{"formula": "second intermediate state on the reaction path for Mo–O bond rupture by H₃PO₄ in water-solvated MoO₂(OH)-OMoO₂OH (cluster model for MoO₃)", "case": "no further explicit waters, etchant at 1 mol/L, a path on which the metal first binds the new group; at this point: with the bond whole and a new group other than water on the metal", "xc": "B3LYP-D4/C-PCM", "Mo-O bond distance (bond to the leaving group) [Å]": 2.609}
{"formula": "gas-phase protolysis MoCp2Cl2 + HCOOH → Mo(HCOO)CpCl2 + CpH", "xc": "ωB97X-D3(BJ)", "Mo–O internuclear separation for the new bond in the first-listed product [Å]": 2.15, "BO_Mayer(Mo–O) of the new bond in product 1": 1.10, "Hirshfeld charge q(Mo) in the first product [e]": 0.61, "H–C internuclear separation for the new bond in the second-listed product [Å]": 1.11, "H-C Mayer BO (bond formed, product 2)": 0.92}
{"formula": "the second transition state in the aqueous cleavage of the Mo-O bond of MoO2(OH)-OMoO2OH (a cluster model of MoO3) by HF2⁻", "case": "1 further explicit water, etchant at 1 mol/L, a path on which the metal first binds the new group; at this point: Mo-F forms and H transfer", "xc": "B3LYP-D4/C-PCM", "Mo-O bond distance (bond to the leaving group) [Å]": 1.934, "magnitude of the imaginary frequency ν‡ [cm^-1]": 430, "molybdenum–fluorine separation along the forming bond [Å]": 2.344, "∠(incoming group···central atom–leaving group) [°]": 82}